Within DFT-r2SCAN, Tl2Ba2CaCu2O8 (space group I4/mmm) is found to have a states at Fermi level with spin-orbit coupling of 0.08 per eV per atom.

tetragonal Sn4In4Mg (space group I4/mmm) was studied in DFT-r2SCAN, where its states at Fermi level with spin-orbit coupling equals 0.45 per eV per atom.

Within DFT-r2SCAN, orthorhombic BiY2TeO8 (space group Cmmm) is found to have a states at Fermi level with spin-orbit coupling of 0.14 per eV per atom.

Within r²SCAN+rVV10, Ta7S12 (space group C2/m) is found to have a states at Fermi level with spin-orbit coupling of 0.37 per eV per atom and a cohesive energy with spin-orbit coupling of 6.08 eV/atom.

Within DFT-r2SCAN, orthorhombic Zr6Hf5Sc (space group Cmmm) is found to have a states at Fermi level with spin-orbit coupling of 1.42 per eV per atom and a cohesive energy with spin-orbit coupling of 5.56 eV/atom.

tetragonal Al2Ir2Ba (space group P4/nmm) was studied in DFT-r2SCAN, where its states at Fermi level with spin-orbit coupling equals 0.34 per eV per atom.

monoclinic InSc2Tl3Te6 (space group C2/m) was studied in r²SCAN+rVV10, where its states at Fermi level with spin-orbit coupling equals 0.18 per eV per atom.

orthorhombic Ir2RhW (space group Ama2) was studied in DFT-r2SCAN, where its states at Fermi level with spin-orbit coupling equals 0.58 per eV per atom and its cohesive energy with spin-orbit coupling equals 6.75 eV/atom.